When the band of the rock of CH3 bonded to N (mixed with the antisymmetric N-C stretch of CH3 bonded to N; the 4th highest in wavenumber of 4 such; one mode per cell) at the reacting site after the step N-H* + SiMe3(NMe2) → N-SiMe2(NMe2)* + CH4 on β-Si3N4(0001) surface terminated with 6.0 NH2 and 6.0 NH per nm² (1.5 nm² supercell) is calculated with rev-vdW-DF2 (remark: not checked against measurements; the product may have lower forms), the infrared band strength per cell for out-of-plane polarisation is 0.2 km/mol.
We ran PBEsol on r²SCAN+rVV10 geometries on a free-standing (100) film of 6 cation layers cut from polar orthorhombic (Pca21) HfO2 (polar axis c, with 2 HCl taken up on each face per 25 Å² cell) (remark: not checked against measurements; the bare film is only metastable) and found that its reaction energy per HCl taken up by the bare film (negative if exothermic) is -1.314 eV.
When a Ga atom (bonded to 4 O at 1.80 to 1.89 Å) (the lower in coupling of 2 such) in In-Ga-Zn oxide (amorphous, 1:2:1 metal atomic ratio) (quenched sample no. 5, free of defects) is calculated with r2SCAN (remark: such values missed their lab check; a learned potential made the glass), the ⁷¹Ga quadrupolar coupling constant C_Q is 17.6 MHz and the asymmetry ηQ of the quadrupole coupling tensor is 0.57.
When an O atom (bonded to 2 Ga and 1 Zn; 3.66 Å from the defect) at an O vacancy holding one H (charge +1; as H on metal; the missing O was bonded to 3 Ga; nearest metals Ga at 1.6 Å, Ga at 2.7 Å, Ga at 3.2 Å, Ga at 3.4 Å and Zn at 3.4 Å) in amorphous Ga-Zn oxide (Ga:Zn = 2:1) is calculated with HSE06 on r²SCAN geometries (remark: such values missed their lab check; a learned potential made the glass; the sign means little, as η is near 1), the ¹⁷O C_Q is 4.80 MHz.
When interstitial O near the interface of monoclinic HfO2(001) on amorphous SiO2 (6.3 Å into the monoclinic HfO2 from interface 1, bonded to 3 Hf + 1 O at charge +2, bonded to 3 Hf at charge -2, Fermi level at the VBM of monoclinic HfO2, against O2 molecules) is calculated with HISS (remark: one site in one model; the defect moves or rebonds away from this site; its depth differs with its charge; not checked against measurements), the ΔHf (q = -2) is 7.51 eV.
We ran LAK ΔSCF on r²SCAN geometries on an In atom (with a share of the trapped electrons; neighbours O at 2.14, 2.19, 2.25 and 2.58 Å; H at 2.10 Å; nearest metal Ga at 2.63 Å; 1.72 Å from the defect) at an O vacancy holding one H (charge -1; as H on metal; the missing O was bonded to 1 In and 2 Ga; nearest metals In at 1.7 Å, Ga at 1.9 Å, Ga at 1.9 Å, Ga at 3.2 Å and Ga at 3.6 Å) in In-Ga-Zn oxide (amorphous, 1:4:1 metal atomic ratio) (remark: not checked against measurements; a learned potential made the glass; metals trap two of the electrons, and in HSE06 such forms are almost never as stable as charge +1; without the cell's charged background, about 0.2 eV higher per unit of positive charge) and found that its In 3d core-level binding energy shift relative to the In average in the defect-free film is -0.33 eV.
We ran LAK on r²SCAN geometries on an In atom (neighbours O at 2.08, 2.16 and 2.25 Å; nearest metal Ga at 3.14 Å; 3.79 Å from the defect) with the most spin in its sphere at an O vacancy holding one H (charge 0; as H on metal; the missing O was bonded to 2 In, 1 Ga and 1 Zn; nearest metals Ga at 1.8 Å, Zn at 2.0 Å, In at 2.3 Å, In at 3.6 Å and In at 3.7 Å) in amorphous InGaZnO4 generated with a cooling rate of 270 K/ps (remark: a learned potential made the glass; this form is never the stable one in HSE06) and found that its s-like net spin within the atom's PAW radius is 0.204 electrons, its p-projected spin density integrated over the atomic PAW sphere is 0.065 electrons and its d-projected spin population within the atomic PAW sphere is 0.000 electrons.
When the H_i–Al_Ti center in rutile (titanium dioxide) (charge +1, spin 1/2, about C1 symmetry, nucleus: O with 2 Ti at 1.85 to 2.06 Å and 1 Al at 1.95 Å, 2.68 Å from the atom with the most spin) is calculated with PBEsol on HSE06 geometries, the ¹⁷O isotropic hyperfine coupling constant is -4.70 MHz, the ¹⁷O anisotropic HFCC A_aniso (A∥ = A_iso + 2A_aniso) is -5.44 MHz and the Voronoi atomic spin population ρ is 0.034 electrons.
We ran RPBE//rev-vdW-DF2 on the reaction HCHO* → CH2* + O* on Ru(0001) precovered with 5.9 C2H5 per nm² (1.02 nm² cell) (remark: the reactant is unbound in this method, so this means little) and found that its activation barrier relative to the adsorbed reactant is 0.96 eV.
We ran r²SCAN+rVV10 on sphalerite-structure GaN:(Zn,Ge) with 16.7 at.% Zn and 16.7 at.% Ge relative to all cations (zero stress, one Ga32Zn8Ge8N48 special quasirandom structure (SQS)) and found that its effective number of nearest neighbors of Ga is 3.9, its mean bond length around Ga is 1.941 angstrom, its effective number of nearest neighbors of Ge is 4.0, its mean bond length around Ge is 1.876 angstrom, its effective number of nearest neighbors of Zn is 3.9 and its mean bond length around Zn is 2.010 angstrom.
We ran r²SCAN+rVV10 on the reaction B(CH3)3(g) → B(CH3)2* + CH3* (dissociative adsorption) at the two atoms of one dimer (bare C and bare C) on diamond(001) (2×1), H-covered apart from the site (surface cell area 1.01 nm²) and found that its Bader partial charge of the reacting boron atom at the transition state is 1.84 e.
We ran r²SCAN+rVV10 on antipolar orthorhombic Pbca HfO2 with cation fractions of 3.12% lanthanum and 3.12% vanadium (zero stress, one Hf30LaVO64 special quasirandom structure (SQS)) (remark: not checked against measurements) and found that its shortest lattice parameter of the pseudocubic cell is 5.002 angstrom, its intermediate axis length of the pseudocubic unit cell is 5.060 angstrom and its longest pseudocubic lattice parameter is 5.224 angstrom.
We ran r2SCAN on Au on Zr's site in monoclinic ZrO2 (P21/c) (net spin 1 μB at charge -2 and 0 μB at charge -3, in a metastable form at charge -3) (remark: such barriers missed their lab check, and real ones can be far lower) and found that its classical electron capture barrier at charge -2 from the configuration coordinate diagram is 0.00 eV and its nonradiative electron capture barrier in the Marcus approximation, charge state -2 before capture is 0.00 eV.
When Cd on Si's site in Si2CN4 (Aea2) is calculated with HSE06, the closest cadmium–nitrogen distance, charge state +2 is 2.11 angstrom, the off-center displacement of Cd (charge state +2) is 1.13 angstrom, the closest cadmium–nitrogen distance, charge state -1 is 2.09 angstrom, the off-center displacement of Cd (charge state -1) is 0.66 angstrom, the closest cadmium–nitrogen distance, charge state -2 is 2.10 angstrom and the off-center displacement of Cd (charge state -2) is 0.50 angstrom.
When the reaction Cu(P(CH3)3)(acac)* → Cu(CH3C(O)CHC(CH2)O)(P(CH3)3)* + H* on Al-terminated θ-CuAl2(001) precovered with 21.9 Cu per nm² (1.83 nm² cell, acac: acetylacetonate) is calculated with rev-vdW-DF2 (remark: this method missed its lab check on clean surfaces' barriers; the surface itself rearranges; counts from the reactant's rearranged layer; the top may be too high, as its layer is in a higher form than the reactant's; the layer is metastable; the clean surface was searched harder than the layer; it binds differently on the clean surface), the coverage-induced shift of the transition-state energy from its clean-surface value, both relative to the gas phase is 0.21 eV.
We ran HSE06-D3(BJ) on r²SCAN+rVV10 geometries on an isolated S atom on free-standing 1L h-BN with a hexagonal six-atom pore whose 6 rim atoms are each bonded to one H (at its landing site) and found that its calculated gap between the highest occupied and lowest unoccupied states at Γ for a sheet supercell of 72 atoms is 4.42 eV.
When an O atom (bonded to C, and to Ga of the surface; O-C 1.17 Å, O-surface Ga 2.17 Å) of intact adsorbed Mo(CO)6 on clean β-Ga2O3(010) surface (adsorbed at a surface density of 0.73 × 10¹⁴ per cm²) is calculated with r²SCAN ΔSCF on r²SCAN+rVV10 geometries (remark: its lab check passed, but had no case like this; the surface is metastable, as it has a lower form), the binding energy Eb of the oxygen 1s level with respect to the vacuum level of the surface without adsorbates (calibrated to one measured line) is 539.60 eV, the O 1s BE shift from the substrate signal is 3.26 eV, the initial-state contribution to the O 1s core-level shift relative to the substrate peak is 3.18 eV and the O 1s core-level shift from the substrate line (final-state part only) is 0.08 eV.
When the reaction AlH(iPr-amd)* → Al(iPr-amd)* + H* on Al-terminated Ni2Al3(10-11) (iPr-amd: N,N'-diisopropylacetamidinate) is calculated with harmonic transition-state theory on optB88-vdW//rev-vdW-DF2 (remark: the same calculation in rev-vdW-DF2 missed its lab check on barriers), the log₁₀ of the forward rate constant kf (s⁻¹) at 200 °C is 6.7, the log₁₀ of the forward rate constant kf (s⁻¹) at 300 °C is 8.4, the log₁₀ of the forward rate constant kf (s⁻¹) at 400 °C is 9.6 and the log10 kb (s⁻¹ per site, unit coverages) at 300 °C is 10.7.
When the F_O–B_Mg center in magnesium oxide (charge 0, Cs symmetry, local vibrational mode: the highest of 2) is calculated with RPBE at r²SCAN's lattice (remark: its lab check passed, but had no case like this), the harmonic vibrational frequency is 922 1/cm.
We ran r²SCAN+rVV10 on F on S's site in free-standing monolayer MoS2 (2H) under 2% biaxial compression (remark: a lower bound, as the guest's own compounds aren't counted; not checked against measurements) and found that its E^f(q = 0) at the Mo-rich limit, F chemical potential set by gaseous F2 is -2.12 eV and its E^f(q = 0) at the S-rich limit, F chemical potential set by gaseous F2 is -0.76 eV.
We ran PBE0-D3(BJ)//ωB97X-D3(BJ) on the formation of Ti(SiF2I)I3 from TiI4 and SiF2 via gas-phase insertion (remark: the same calculation in ωB97M-V missed its lab check on transition metals' reaction enthalpies) and found that its ΔH_rxn at 298 K is -71.8 kJ mol⁻¹.
When interstitial O near the SiO2/4H-SiC interfaces on both polar faces (model 3) (4.6 Å deep on the 4H-SiC side of interface 1, Si-face 4H-SiC(0001)/SiO2, 1 C + 1 Si bonds at q = 0, 3 Si bonds at q = -2) is calculated with HISS (remark: one site in one model; a metastable level in HSE06; the same calculation in HSE06 missed its lab check), the defect level (-1/-2) above EV of 4H-SiC is 2.43 eV.
We ran r²SCAN+rVV10//rev-vdW-DF2 on the reaction AlH(CH3)2* → Al(CH3)2* + H* on Al-terminated γ-TiAl(110) precovered with 17.5 Al per nm² (1.37 nm² surface supercell) (remark: the same calculation in rev-vdW-DF2 missed its lab check on clean surfaces' barriers; the slab's lower magnetic state isn't used) and found that its Ea,app (from the gas-phase reactant) is -0.94 eV and its coverage-induced shift of the transition-state energy from its clean-surface value, both relative to the gas phase is 0.85 eV.
When the reaction Al(CH3)3* → Al(CH3)2* + CH3* on Al/Ni-terminated NiAl(110) precovered with 3.7 (Cp) per nm² (1.64 nm² cell) is calculated with harmonic transition-state theory on rev-vdW-DF2 (remark: this method missed its lab check on clean surfaces' barriers; an adsorbed state may be short-lived; the barrier may be too high, as the path starts above the reactants' lowest state; the saddle has no imaginary mode on a rigid slab; the saddle is mainly another motion than the bond's breaking), the log10 kb (s⁻¹ per site, unit coverages) at 300 °C is 3.1.
We ran r2SCAN on the Au_Ge defect in argutite (germanium dioxide) (lowest-energy configuration for each charge state) (remark: not checked against measurements) and found that its defect relaxation volume in charge state -1 at EF = E_VBM is 12.3 Å^3 and its charge-state -1 relaxation volume, Fermi level pinned to the conduction band edge is 4.1 Å^3.
When random substitution of chromium by silicon in cubic trichromium silicide (Pm-3n) (6.2 per 100 lattice sites, i.e. 8% of the Cr sublattice, ferromagnetic initialization) is calculated with PBEsol, the root-mean-square displacement of atoms from their ideal lattice positions is 0.04 angstrom and the ε_max, largest principal strain against the volume-matched perfect crystal, in any cell, ±2 pp is 0.2 %.
We ran rev-vdW-DF2 on the dissociation of adsorbed H2 into 2 adsorbed H atoms on Ir(211) at an EtCp coverage of 2.2 nm⁻² (1.82 nm² surface supercell) (remark: this method missed its lab check on clean surfaces' barriers; the saddle is mainly another motion than the bond's breaking) and found that its activation barrier relative to the adsorbed reactant is 0.06 eV and its Ea of the reverse step, with the products adsorbed apart as the reference is 1.26 eV.
We ran HISS on the Ta_i defect in gallium nitride (net spin moment: 1 μB for charge +2, 0 μB for charge +1, metastable defect configuration for charge +1) (remark: the same atoms are lower as another defect; this method missed its lab check) and found that its (+1/+2) double donor level above the valence band is 3.67 eV and its (+1/+2) double donor level below the conduction band is 0.39 eV.
When an In atom (bonded to 5 O; 2.85 Å from the defect) at interstitial H (charge +1; as a hydroxyl; nearest metals Ga at 2.3 Å, In at 2.6 Å, In at 2.8 Å, Ga at 3.1 Å and In at 3.2 Å) in In-Ga-Zn oxide (amorphous, 2:1:1 metal atomic ratio) is calculated with HSE06 on r²SCAN geometries (remark: such values missed their lab check, which had only other elements; a learned potential made the glass; includes a lasting rearrangement of the glass), the indium-115 quadrupolar coupling C_Q is 304 MHz.
When the B step (close-packed, with a triangular microfacet) on the (111) surface of Pt (Fm-3m) (unreconstructed, one layer high, from the vicinal (331) surface with terraces 5.6 Å wide) is calculated with PBEsol (remark: the same calculation in r2SCAN+rVV10 missed its lab check), the formation energy per step-edge period is 421 meV and the formation energy per unit length of step edge is 152.1 meV/Å.
We ran PBEsol on r²SCAN+rVV10 geometries on a freestanding ZrO2 membrane with (-111) faces and 6 cation layers, derived from the monoclinic P21/c polymorph (with 2 H2O taken up on each face, doped with 1 Ge for Zr per 44 Å² cell, dopants in the second cation layer) (remark: not checked against measurements; sensitive to the arrangement of H) and found that its change in E_vac(dopant side) − E_vac(far side) due to doping is 0.00 eV.
We ran PBEsol on the perovskite phase of LaLuO3 (film orientation (110), biaxial strain +2%, space group Pnma (No. 62)) (remark: not checked against measurements) and found that its deformation energy vs. the unstressed lattice is 17.3 meV per formula unit and its average biaxial stress (+ tensile, − compressive) is 2.7 GPa.